Calculated properties

Calculations on the gas-phase ion-pair formation e⁻ + BCl2(iPr-amd) → BCl(iPr-amd)⁺ + Cl⁻ + e⁻ (iPr-amd: N,N'-diisopropylacetamidinato) with ωB97M-V//ωB97X-D3(BJ) (remark: not checked against measurements) yield a 0 K thermochemical limit for the reaction of 6.10 eV. With CCSD(T)//ωB97X-D3(BJ), we obtain for the gas-phase dissociative ionization e⁻ + Cu(NEt2) → Cu⁺ + NEt2 + 2 e⁻ (remark: not checked against measurements) a 0 K thermochemical limit for the reaction of 9.99 eV. Calculations on the gas-phase dissociative electron attachment e⁻ + CuCl(py) → Cu(py) + Cl⁻ (py: pyridine) with CCSD(T)//ωB97X-D3(BJ) (remark: not checked against measurements) yield a 0 K thermochemical limit for the reaction of 1.61 eV. Calculations on the gas-phase dissociative electron attachment e⁻ + LaEt2(NH2) → LaEt2 + NH2⁻ with B2GP-PLYP-D3(BJ)//ωB97X-D3(BJ) (remark: not checked against measurements) yield a 0 K thermochemical limit for the reaction of 3.41 eV. Calculations on the gas-phase dissociative ionization e⁻ + B(NH2)(NHtBu)2 → B(NH2)(NHtBu)⁺ + NHtBu + 2 e⁻ with PBE0-D3(BJ)//ωB97X-D3(BJ) (remark: not checked against measurements) yield a 0 K thermochemical limit for the reaction of 10.08 eV. With ωB97M-V//ωB97X-D3(BJ), we obtain for the gas-phase dissociative ionization e⁻ + Co(iPr-amd)2 → Co(iPr-amd)⁺ + iPr-amd + 2 e⁻ (iPr-amd: N,N'-diisopropylacetamidinato) (remark: not checked against measurements) a 0 K thermochemical limit for the reaction of 10.11 eV. Calculations on the gas-phase ion-pair formation e⁻ + SrCp2 → SrCp⁺ + Cp⁻ + e⁻ with CCSD(T)//ωB97X-D3(BJ) (remark: not checked against measurements) yield a 0 K thermochemical limit for the reaction of 6.97 eV. With CCSD(T)//ωB97X-D3(BJ), we obtain for the gas-phase dissociative ionization e⁻ + AuMe(PF3) → Au(PF3) + CH3⁺ + 2 e⁻ (remark: not checked against measurements) a 0 K thermochemical limit for the reaction of 13.15 eV.